DFT results

Q: What does r²SCAN give for Ag₃CdAl₂(0001) (P3m1)?
A: The γ_surf is 0.66 J m-2.